Calculated properties

At the HLE17 level, As2S2Se (No. 166) (on the lattice of Sc2S2Se) shows a mh* (harmonic average over directions) of 0.752 m0. According to GGA-PBEsol, Sn3Co2 (No. 116) (+2% biaxial strain in the (001) plane, other dimensions held) (remark: doubtful) has an electron spin polarization in an energy window around EF of -14.17 %, a largest on-site spin moment of 0.604 Bohr magnetons and a strain energy of 11.36 meV/atom. At the SCAN level, GaNiHf (No. 189) shows a density of states within about 0.2 eV of the Fermi energy of 0.281 states/eV per atom. According to PBEsol+DMFT, Mn2BiF9 (No. 164) has a highest long-lived on-site d-electron moment in the paramagnetic (PM) phase of 3.913 Bohr magnetons and a largest instantaneous d-shell magnetic moment of 3.960 Bohr magnetons.